Calculated properties

[WC] K4H2ClBr [P2/m, No. 10], at a pressure of 6 GPa: lowest q = 0 optical phonon frequency ν_opt (minus sign if imaginary) = 44.54 cm^-1
[r2SCAN] InS [Pnnm, No. 58] (remark: doubtful: two programs disagree under PBEsol): directionally averaged linear coefficient of thermal expansion (CTE) at 300 K = 7.067 10⁻⁶/K
[LDA] LiSr4B3N6 [Im-3m]: lowest q = 0 optical phonon frequency ν_opt (minus sign if imaginary) = 73.29 cm^-1, average high-frequency dielectric constant = 4.343, orientationally averaged refractive index in the long-wavelength limit = 2.084, birefringence n_∥ − n_⊥ relative to the optic axis = 0.000
[WC] ordered Ba0.5Sr0.25Ca0.25 [F-43m, No. 216]: calculated band-gap energy = 0.00 eV
[PET-MAD-S 1.6 (machine-learned potential)] Ir4PdAuZn6 [I4/mmm, No. 139]: atomic volume = 13.9 Å³ per atom
[PET-OMat-S (machine-learned potential)] ordered Mg0.75Zn0.25O [Pmm2, No. 25], at a pressure of 16 GPa: lattice thermal conductivity at 300 K, averaged over x, y and z = 38.33 W/(m K), directionally averaged lattice thermal conductivity at 300 K without isotope scattering = 40.32 W/(m K)
[SevenNet-l3i5 (machine-learned potential)] MnCuGa [P63/mmc, No. 194], under biaxial strain of +0.8% in the (11-20) plane: lowest q = 0 optical phonon frequency ν_opt (minus sign if imaginary) = 43.66 cm^-1
[r2SCAN] CaPtGa6 [P4/mmm]: ab-plane electron-phonon resistivity at 300 K = 15.48 μΩ cm, phonon-limited electrical resistivity ρ_c at 300 K = 32.52 μΩ cm, λ_e-ph = 0.531, electron mean free path at 300 K = 8.767 nm